| Crystal | Space group | Case | Functional | Remark | Result |
|---|---|---|---|---|---|
| the gas-phase protolysis IrCl3 + N2H4 → Ir(NH2NH)Cl2 + HCl | - | - | r2SCAN-D4//ωB97X-D3(BJ) | the same calculation in ωB97M-V missed its lab check on activation energies; strong spin-orbit coupling is left out | TS enthalpy at 298 K vs. separated reactants (triplet path, step 1 of 2) -66.2 kJ/mol |
| GaF3(01-12) at its fivefold site | - | reaction GaBr2* + F* + HBr(g) → GaBr3* + HF(g) at a top Ga atom (originally bonded to 5 F), 2.01 nm² cell | r2SCAN+rVV10 | not checked against measurements; a state may be metastable | ligand uptake energy (negative = exothermic) 0.90 eV |
| elementary step CH3CH(CH3)OH* → CH3CH(CH3)O* + H* on Rh(111) precovered with 1.9 cyclopentadienyl groups per nm² | - | A = 1.57 nm² | optB88-vdW//rev-vdW-DF2 | the same calculation in rev-vdW-DF2 missed its lab check on clean surfaces' barriers; any barrier to entering the layer is left out | TS energy vs. gas-phase reactant -0.18 eV |
| (101) surface of α-cristobalite SiO2 with 4.9 Q³ silanols per nm² | - | reaction O-SiH(NMe2)2* + glycol → O-SiH(NMe2)(OCH2CH2OH)* + HNMe2 (co-reactant's ligand exchange; following O-H* + SiH(NMe2)3 → O-SiH(NMe2)2* + HNMe2; the grafted Si is bonded to one O of the surface), simulation cell of area 1.63 nm² | r2SCAN+rVV10 | this method missed its lab check on barriers | energy barrier relative to the adsorbed reactants 0.83 eV; ETS relative to the separated reactants -0.26 eV; reverse energy barrier from the product state before desorption 1.13 eV |
| bare hexagonal La2O3(0001) | - | etch step *OH + *OH → *O + H2O(g) (H2O forming from OH and a neighbouring OH; once the site has reacted with 2 HCl), in-plane cell area of 1.20 nm² | HSE06-D3(BJ)//r2SCAN+rVV10 | other bonds change too | calculated electronic band gap of the thin slab in the transition structure, with surface states included 5.16 eV; calculated electronic gap of the thin product slab (surface states included, no gas-phase products present) 5.25 eV; slab HOMO energy vs. vacuum after reaction, with any gas-phase product removed -6.98 eV; position of the slab's lowest empty electronic level after the step and loss of any gaseous product (vacuum level set to zero) -1.73 eV |
| bare monoclinic HfO2(001) | - | ordered monolayer of the thiol C7H8S (R-SH → RS* + H*, R = benzyl, H* on a surface anion), 2.53 molecules per nm², 2 per cell | rev-vdW-DF2 | includes a rearrangement of the surface | average number of bonds to the surface 1 per molecule; mean d(S_mol–Hf_surf) 2.50 Å |
| ZrSiO4 | I41/amd | F on O's site next to La on Zr's site, charge +1, spin 1/2, about C1 symmetry, nucleus: La with 7 O at 2.25 to 2.46 Å and 1 F at 2.41 Å, part of the defect, 4.87 Å from the atom with the most spin | DD-PBE0 on HSE06 geometries | the defect's images may have set the spin's place | spin density integrated over the atom's Voronoi cell 0.003 electrons |
| α-Al2O3 | R-3c | Ga on Al's site next to Mg on Al's site, charge 0, spin 1/2, about C1 symmetry, nucleus: Mg with 6 O at 1.94 to 2.07 Å, part of the defect, 2.02 Å from the atom with the most spin | DFT-HSE06 | the isotropic part lacks core polarization | smallest-magnitude principal value of the ²⁵Mg hyperfine tensor 1.34 MHz; magnesium-25 hyperfine interaction along the principal axis of second-strongest coupling 2.35 MHz; ²⁵Mg principal hyperfine coupling constant of largest magnitude 2.36 MHz |
| Si(110) with an overlayer of SiO2 | - | O atom (bonded to 2 Si at 1.62 Å with an angle of 132°; 3.3 Å from the defect's centre; 2.5 Å into the amorphous SiO2 from the interface) at a Si dangling bond (backed by three Si, a centre of the Pb family) with added F (charge 0; 0.1 Å into the Si from the interface) in a stack | PBEsol ΔSCF on HSE06 geometries | atoms' shifts narrowly missed their lab check; one small model of the interface | O 1s binding energy shift relative to the average inside the defect-free amorphous SiO2 -0.36 eV; O 1s initial-state shift with respect to the average binding energy in the interior of the amorphous SiO2 without the defect -0.12 eV; final-state contribution to the O 1s core-level shift relative to the mean line inside defect-free amorphous SiO2 -0.24 eV |
| first-order saddle point along the gas-phase oxidative-addition pathway from CuI + CH4 to CuH(CH3)I | - | on the triplet potential energy surface | ωB97X-D3(BJ) | - | distance between the C and H atoms of the bond being broken 1.73 Å; MBO(C–H) for the breaking bond 0.19; length of the forming Cu–C bond 2.80 Å; Mayer bond order of the forming Cu-C bond 0.21; length of the forming Cu–H bond 1.52 Å; Mayer bond order of the forming Cu-H bond 0.80 |
| reaction H2* + Cl* → HCl* + H* on Si-terminated tetragonal MoSi2(112) precovered with 8.1 Cl per nm² | - | A = 1.24 nm² | harmonic transition-state theory on r2SCAN+rVV10//rev-vdW-DF2 | the same calculation in rev-vdW-DF2 missed its lab check on clean surfaces' barriers; the surface itself rearranges; the layer rearranges into a lower form than its reference; the layer has a lower arrangement that the search missed; may include a further rebuilding of the surface | log10 of the forward rate constant in s⁻¹ at 200 °C, per site at unit coverages -2.8; log10 of the forward rate constant in s⁻¹ at 300 °C, per site at unit coverages -0.6; log10 of the forward rate constant in s⁻¹ at 400 °C, per site at unit coverages 0.9; lg(k_rev/s⁻¹) at 300 °C, site-normalised, unit coverages -0.4 |
| oxygen interstitial near the heterointerface of an amorphous La2O3 film on amorphous SiO2 | - | 4.8 Å into the amorphous SiO2 from interface 2, bonded to 1 O + 1 Si at charge 0, bonded to 2 Si at charge -2, Fermi level at the VBM of amorphous La2O3, against O2 molecules | HISS | one site in one model; not checked against measurements | defect formation energy in charge state 0 1.47 eV; defect formation energy in charge state -1 3.57 eV |
| interstitial H atom near the interface of a GeO2 layer on Ge(001) | - | within amorphous GeO2, 0.3 Å off interface 2, attached to 1 O in charge state q = +1, to 1 Ge in charge state q = -1 | HISS | one site in one model; its rebonding leaves an atom further out short of a bond; the same calculation in HSE06 missed its lab check | effective correlation energy U for defect charge q = 0 -0.98 eV |
| bare (0001)-oriented Ru | - | band of the antisymmetric C-H stretch of CH3 bonded to Al (2 modes per cell) at the reacting site after the step AlMe3 → AlMe2* + Me*, simulation cell of 1.0 nm² | r2SCAN+rVV10 | not checked against measurements; the product may have lower forms | infrared intensity I⊥ (per cell, field perpendicular to the surface plane) 0.9 km/mol |
| vacancy-compensated Be-doped Hf0.5Zr0.5O2 (monoclinic, P21/c) with 3.12% Be on cation sites and 1.56% vacancies on O sites | - | epitaxial constraint: polar phase (111), biaxial strain 0%, orientation of lowest energy for this phase, 1 SQS, Zr16Hf15BeO63 | DFT-r2SCAN | not checked against measurements; the monoclinic phase is strongly distorted | energy relative to the polar orthorhombic Pca2_1 film 20.8 meV per formula unit |
| NiSi2 | Fm-3m | fluorite-type structure, in shear on (001) along [110], other stresses relaxed | DFT-r2SCAN | past the first instability in r2SCAN | ΔV/V0 at shear strain γ = 31.5% 4.7 %; ΔV/V0 at shear strain γ = 35% 5.7 %; ΔV/V0 at shear strain γ = 38.5% 6.8 %; ΔV/V0 at shear strain γ = 39.4% 6.9 % |
| TiN | Fm-3m | ordered alloy with Si substituting for 1 of 8 N atoms, neutral Ti8N7Si cell of symmetry Fm-3m, in tension along [100], other stresses relaxed | DFT-r2SCAN | - | σ_true at 15% tensile strain 29.1 GPa; σ_true at 17.5% tensile strain 28.6 GPa; σ_true at 20% tensile strain 26.9 GPa |
| combined attack of HF and H3O⁺ on a GaF2(H2O)-OGa(OH)2(H2O) cluster representing Ga2O3 with Ga–O bond rupture in aqueous medium | - | 1 M pre-complexed etchant, +3 explicit H2O, new metal-ligand bond forms first | ωB97M-V/C-PCM//B3LYP-D4 | this method missed its lab check; includes the metal's uptake of water; the metal may hold too few waters; forms with a further bridge, which can be much lower, were left out | ΔGPC relative to isolated reactants (T = 25 °C) -73.6 kJ/mol |
| amorphous oxide of In and Zn in the atomic ratio 5:1 | - | O atom (bonded to 4 In; 3.49 Å from the defect) at an O vacancy holding one H (charge +1; as H on metal; the missing O was bonded to 3 In; nearest metals In at 2.0 Å, In at 2.3 Å, In at 2.3 Å, Zn at 3.0 Å and In at 3.4 Å) | HSE06 on r2SCAN geometries | such values missed their lab check; a learned potential made the glass | C_Q (e²qQ/h) of ¹⁷O 2.70 MHz |
| initially bare anatase TiO2(001), after adsorbing 7.0 HF per nm² | - | reaction HF(g) → HF(surface, split or whole), 1.28 nm² cell | rev-vdW-DF2//r2SCAN+rVV10 | not checked against measurements; a rebuilt layer, which a real surface needn't reach; the starting surface has a lower form | integral reaction energy at this coverage, averaged from zero coverage -1.47 eV; mean ΔE_rxn from 5.5 nm⁻² up to this coverage -1.00 eV |
| bare (110)-oriented Mo | - | band of the antisymmetric Si-C stretch of CH3 bonded to Mo and Si (one mode per cell) at the reacting site before the step F* + SiMe3* → SiMe3F (earlier: SiMe3F dissociates at its bond to F), simulation cell of 1.1 nm² | r2SCAN+rVV10 | not checked against measurements | infrared intensity I⊥ (per cell, field perpendicular to the surface plane) 0.0 km/mol |
| H/Si(100)-(2×1) (1 ML, one H per dimer atom) | - | C atom (in C5H7NiO2; bonded to 3 H and C; one of 2 alike) of the adsorbed product of the step Si-H* + Ni(acac)2 → Si-Ni(acac)* + Hacac, adsorption density 0.85 nm⁻² | PBEsol ΔSCF on r2SCAN+rVV10 geometries | its lab check passed, but had no case like this; the product may have lower forms | C 1s BE (vs. E_vac of the adsorbate-free surface, one-point calibration to experiment) 289.68 eV |
| polar Pca2₁ phase of Hf0.25Zr0.75O2 with 6.25 cat.% Mg and compensating vacancies on 3.12% of O sites | - | zero stress, one Zr23Hf7Mg2O62 special quasirandom structure (SQS) | DFT-HSE06 | - | mean strain-clamped static permittivity, electronic plus ionic 23.7; εaa(0) at fixed strain, a being the long axis 20.0; εb at fixed strain (static) 24.5; κ along the polar axis c (static, fixed strain) 26.8 |
| aqueous cleavage of the Si-O bond of Si-OH at a corner of the cage Si4O6, whose other corners bear H (a cluster model of SiO2) by HF2⁻ | - | 3 additional explicit water molecules, 1 M etchant, associative mechanism | PBE0-D3(BJ)/SMD//B3LYP-D4 | this method missed its lab check | ΔG‡(TS1) vs. separated reactants (Si–F formation, 25 °C) 36.2 kJ/mol; TS2 free energy at 25 °C referenced to infinitely separated reactants (Si-F bond forming, 3 H transfers) 37.6 kJ/mol; Gibbs free energy of the second intermediate (adduct) relative to the separated reactants at 25 °C -14.0 kJ/mol; G(TS3, Si-O breaking) − ΣG(isolated reactants) at 25 °C 12.1 kJ/mol |
| monoclinic ZrO2 | P21/c | Cl on O's site next to interstitial F, in its lowest form at each charge | DFT-HSE06 | not checked against measurements | defect relaxation volume in charge state +2 at EF = E_VBM 15.6 Å³; charge-state +2 relaxation volume, Fermi level pinned to the conduction band edge 14.4 Å³; linear strain dependence of the formation energy under in-plane biaxial tension on (001), defect charge +2, Fermi level pinned at the valence band edge -20 meV/%; dE^f/dε under [100] uniaxial tension, charge state +2, EF = EV -53 meV/% |
| a-Al2O3 on a-InGa3Zn2O8 | - | O atom (bonded to 1 Ga at 1.84 Å and 2 Zn at 1.89 to 1.92 Å; 2.7 Å from the defect's centre; 1.4 Å into the amorphous InGa3Zn2O8 from the interface) at a Ga vacancy with added H (charge -2; 1.6 Å into the amorphous InGa3Zn2O8 from the interface) in a stack | PBEsol ΔSCF on HSE06 geometries | atoms' shifts narrowly missed their lab check; one small model of the interface; includes a wider rearrangement of the stack; atoms move off their sites | O 1s core-level shift (CLS) referenced to the same atom in the defect-free cell -0.90 eV; initial-state contribution to the O 1s core-level shift relative to the same atom without the defect -0.86 eV; final-state component of the O 1s CLS vs. the same atom in the defect-free cell -0.04 eV |
| gaseous TaCl5(SMe2) | - | name: pentachloro(dimethyl sulfide)tantalum | binary-encounter-Bethe (BEB) theory on G0W0 levels//ωB97X-D3(BJ) | not checked against measurements | total electron-impact ionization cross section at 12 eV 0.828 Å²; total electron-impact ionization cross section at 15 eV 4.86 Å²; total electron-impact ionization cross section at 20 eV 12.8 Å²; total electron-impact ionization cross section at 30 eV 23.1 Å²; total electron-impact ionization cross section at 50 eV 30.9 Å²; total electron-impact ionization cross section at 70 eV 32.0 Å² |
| Ti2AlN | P63/mmc | K diffusion by exchange with a vacancy, replacing aluminum, with an aluminum-site vacancy as its partner | DFT-r2SCAN | not checked against measurements; activation energies built on it missed their lab check | migration barrier within the (001) plane 1.24 eV; highest saddle-point energy for solute jumps, relative to the most stable solute–vacancy pair 1.24 eV |
| amorphous In-Ga-Zn oxide (In:Ga:Zn = 3:2:1) | - | O atom (of a hydroxyl; neighbours Ga at 1.82 Å (which has 4 O), In at 2.20 Å (4 O); H at 0.979 Å; 0.98 Å from the defect) at interstitial H (charge -1; as a hydroxyl; nearest metals Ga at 2.4 Å, In at 2.8 Å, In at 3.0 Å, In at 3.2 Å and Ga at 3.2 Å) | HSE06 on r2SCAN geometries | such values missed their lab check; a learned potential made the glass; it may ionize in a larger cell; metals trap two of the electrons, and in HSE06 such forms are almost never as stable as charge +1; includes a lasting rearrangement of the glass; the sign means little, as η is near 1 | C_Q (e²qQ/h) of ¹⁷O 7.03 MHz; electric-field-gradient (EFG) asymmetry η 0.95 |
| ferroelectric LiTaO3 | - | Pd dopant on a Ta site, best-case growth conditions for incorporation, μ_Pd = -0.08 eV and μ_Ta = -8.51 eV with the elemental standard states as zero | r2SCAN with HSE06 band edges + a polaron self-interaction correction | not checked against measurements | defect formation energy ΔHD,q (q = 0, EF = EV) 3.06 eV |
| F⁻-induced Si-Ge bond rupture with NH4⁺ present in the SiH(GeH3)(OH)-GeH3 cluster model of SiGe in aqueous media | - | 3 more waters included explicitly, 1 mol dm⁻³ etchant with its components already associated, proceeds associatively | r2SCAN-D4/SMD//B3LYP-D4 | this method missed its lab check | complexation free energy at 25 °C (reactant complex minus separated reactants) 12.5 kJ/mol; G(first intermediate, adduct) − G(separated reactants) at 25 °C 34.3 kJ/mol; ΔG‡(TS2) with respect to the separated reactants for Si–Ge bond scission at 25 °C 48.4 kJ/mol; G_rel of intermediate 2 after bond scission and attachment of a new group to the center (25 °C, reference: separated reactants) 32.1 kJ/mol; ΔG(separated reactants → H-transfer TS3) at 25 °C 22.5 kJ/mol; ΔGPC relative to isolated reactants (T = 25 °C) -54.3 kJ/mol |
| an adlayer of Al(CH3) on Al/Cu-terminated θ-CuAl2(101) | - | 1.41 nm² cell | rev-vdW-DF2 | - | work function at a coverage of 7.1 per nm² 4.44 eV; average Bader charge per adsorbate at a coverage of 7.1 nm⁻² 0.37 e; work function at a coverage of 8.5 per nm² 4.43 eV; average Bader charge per adsorbate at a coverage of 8.5 nm⁻² 0.37 e; work function at a coverage of 9.9 per nm² 4.36 eV; average Bader charge per adsorbate at a coverage of 9.9 nm⁻² 0.34 e |